Computed values

At the r²SCAN level, Re₃Hf₃Si₂C (P-62m) shows a magnetic moment of 0.00 μB per atom.